Computed values

## Cs2ThI6 (Fm-3m)
HSE06 results
remark: doubtful
hole mass (harmonic mean over directions): 1.106 m_e

## CH7F5N6O2S (P-1, #2)
LDA results
remark: doubtful
hole mass (harmonic mean over directions): 8.662 m_e

## Ga2Al2SbAs3 (P3m1, #156)
TASK results
hole mass (harmonic mean over directions): 0.264 m_e

## BaP2O4H4 (Ccce, #68), +0.5% axial strain in the [001] direction
r2SCAN+D3(BJ) results
hole mass (harmonic mean over directions): 1.513 m_e

## NiAs-type magnesium telluride
LDA (VWN) results
hole mass (harmonic mean over directions): 0.282 m_e

## C9H7As3 (P-1)
rVV10 results
hole mass (harmonic mean over directions): 1.492 m_e

## Zn2Ga2N2SO (Pm, #6)
GGA-PBEsol results
remark: doubtful: the gap is so narrow that the bands may be inverted
hole mass (harmonic mean over directions): 0.306 m_e

## SnSi5C6 (P-4m2, #115)
GGA-PBEsol results
remark: doubtful
hole mass (harmonic mean over directions): 0.569 m_e

## Ga3AlP4 (Cm, #8)
LDA results
hole mass (harmonic mean over directions): 0.285 m_e

## Lu6TeO12 (R-3, #148)
MS2 results
hole mass (harmonic mean over directions): 2.118 m_e

## RhC6N6H3 (P-31m, #162)
rVV10 results
remark: doubtful: it relaxed to a cell whose proportions differ from the given one's by over 8%
hole mass (harmonic mean over directions): 3.011 m_e

## Ga3AlNP3 (Pmm2, #25)
r2SCAN+rVV10 results
hole mass (harmonic mean over directions): 0.262 m_e